Simulation summary

compound & space group & system & theory & remark & result \\
\hline
SrIrGe3 & I4mm & r2SCAN structure & r²SCAN + spin-orbit coupling & - & specific Sharvin conductance, (001) plane 0.444 ×10¹⁵ S/m²; specific Sharvin conductance, (100) plane 0.320 ×10¹⁵ S/m²; specific Sharvin conductance, (110) plane 0.314 ×10¹⁵ S/m²; specific Sharvin conductance, (101) plane 0.360 ×10¹⁵ S/m²; specific Sharvin conductance, (111) plane 0.335 ×10¹⁵ S/m² \\
tungsten semicarbide & No. 162 & point defect Al$_{i}$ & optB86b-vdW on r²SCAN geometries & not checked against measurements & solution energy of Al relative to bulk Al 4.44 eV \\
diamond-cubic Ge & Fd-3m & H on Ge's site, charge -3, H relaxed off the site, like an interstitial beside a vacancy, no free-carrier scattering & r²SCAN + T-matrix and Boltzmann transport & this method missed its lab check on dopants that give free carriers; rough, as it's largely extrapolated to long waves; rough, as its electronic state depends on the k-points; rough, as an atom is too loosely held to be harmonic; sensitive to a small gap between the defect's levels & κ$_{ph}$ (T = 300 K, n$_{def}$ = 1 × 10²¹ cm⁻³) 6.17 W m⁻¹ K⁻¹ \\
La/Ta co-doped orthorhombic Pbcn Hf$_{0.5}$Zr$_{0.5}$O$_2$ with 3.12% La and 3.12% Ta on the cation sites & - & zero stress, one Hf$_{15}$Zr$_{15}$LaTaO$_{64}$ special quasirandom structure (SQS) & r²SCAN+rVV10 & not checked against measurements & min(a$_{pc}$, b$_{pc}$, c$_{pc}$) 4.979 angstrom; pseudocubic lattice parameter b$_{pc}$, with a$_{pc}$ ≤ b$_{pc}$ ≤ c$_{pc}$ 5.205 angstrom; length of the longest pseudocubic cell edge 5.673 angstrom \\
TiAlN$_2$ & No. 141 & platinum diffusion via vacancies, ordered-alloy cell, substitutional defect at N as a complex with a N monovacancy & r2SCAN & - & QTAIM charge of Pt in the ground-state configuration -2.27 e; magnetic moment of Pt in the lowest-energy state 0.0 Bohr magnetons; ground-state relaxation volume 17.6 Å3; closest Pt-Al contact in the lowest-energy structure 2.20 angstrom; closest Pt-Ti contact in the lowest-energy structure 2.33 angstrom; closest Pt-N contact in the lowest-energy structure 2.80 angstrom \\
4H-SiC & P63mc & vacancy of Si next to interstitial F, 4H polytype, charge 0, spin 3/2, on the hexagonal site of Si, about Cs symmetry, nucleus: C with 4 Si at 1.88 to 1.89 Å, 2.87 Å from the atom with the most spin, mean of 2 alike & HSE06 & a state with opposed spins is lower; not HSE06's ground state & smallest-magnitude principal component of the carbon-13 HFC tensor 4.08 MHz; intermediate-magnitude principal value of the ¹³C hyperfine tensor 4.15 MHz; A(¹³C) principal value (largest in magnitude) 8.16 MHz; core contribution to A$_{iso}$(¹³C) -1.24 MHz \\
P21/c monoclinic phase of ZrO$_2$ with Cd dopants at 9.38% of cation sites and charge-neutralizing O vacancies at 4.69% of sites & - & zero stress, one Zr$_{29}$Cd$_3$O$_{61}$ special quasirandom structure (SQS) & r²SCAN+rVV10 & not checked against measurements & average high-frequency dielectric constant ε$_∞$ 4.77 \\
gas-phase reaction e + PbCl$_3$ → PbCl$_2$ + Cl⁺ + 2e & - & - & ωB97M-V//ωB97X-D3(BJ) & not checked against measurements & thermochemical onset at 0 K 14.06 eV \\
gas-phase DEA reaction SeOBr$_2$ + e⁻ → SeOBr⁻ + Br & - & - & r²SCAN-D4//ωB97X-D3(BJ) & not checked against measurements; a ground state's spin is unsure & thermochemical onset at 0 K -0.38 eV \\
amorphous oxide with a metal composition of In:Ga:Zn = 1:3:2 & - & Zn atom (neighbours O at 2.02, 2.07, 2.12, 2.12 and 2.15 Å; nearest metal Zn at 3.02 Å; 4.41 Å from the defect) at interstitial H (charge 0; as H on metal; nearest metals Zn at 1.6 Å, Ga at 2.5 Å, Zn at 2.8 Å, Ga at 3.0 Å and In at 3.2 Å) & LAK on r²SCAN geometries & a learned potential made the glass; the structure isn't a minimum in HSE06; this form is never the stable one in HSE06 & s-orbital spin population in the atom's PAW sphere -0.001 electrons; p-projected spin density integrated over the atomic PAW sphere 0.000 electrons; d component of the site-projected spin magnetisation (PAW sphere) 0.003 electrons \\
F-precovered Ir(111) (11.6 F per nm²) with adsorbed SiH(CH$_3$)$_3$ & - & slab area 1.03 × 10⁻¹⁴ cm² per cell & optB88-vdW//rev-vdW-DF2 & the same calculation in rev-vdW-DF2 missed its lab check on clean surfaces; an adsorbed state may be short-lived & adsorbate binding energy (negative = attractive) -2.42 eV \\
surface-bound SiHF$_3$ on silicon-terminated NiSi$_2$(111) & - & - & rev-vdW-DF2 & this method missed its lab check on binding energies & Gibbs adsorption energy within the harmonic approximation at 200 °C and 10 Pa 0.90 eV; Gibbs adsorption energy within the harmonic approximation at 300 °C and 10 Pa 1.11 eV; Gibbs adsorption energy within the harmonic approximation at 400 °C and 10 Pa 1.32 eV \\